orthorhombic CaInClBr₂(110) slab (space group Cmcm), film thickness 12.2 Å; hybrid DFT (HSE06); calculated minimum direct energy gap 3.777 eV
hexagonal Zr₄RuAlC₂ (zirconium ruthenium aluminum carbide) (space group P-6m2), (11-20) slab, film thickness 6.5 Å; PBEsol+DMFT; largest paramagnetic-state d-shell local moment at long times 0.116 Bohr magnetons; maximum instantaneous local moment of a d shell 1.530 Bohr magnetons; effective mass enhancement 1.030
tetragonal PdNiGe (palladium nickel germanide) (space group P4/nmm), magnesium-on-nickel substitution (Mg_Ni), site fraction 1/8; PET-OMat-S (machine-learned potential); substitutional energy 1.05 eV
rhombohedral PbSnO₃ (lead tin oxide) (space group R-3), (11-20) slab, film thickness 10.9 Å; DFT (PBEsol); electron affinity 3.65 eV